## orthorhombic Li2S3 (lithium trisulfide) (#36)
DFT-r2SCAN results
density: 1.935 g/cm³
mean distance to the nearest neighbour: 2.251 Å
lattice constant a: 6.602 Å
lattice constant c: 7.264 Å
mean distance from the Li site to its first shell of neighbours: 2.848 Å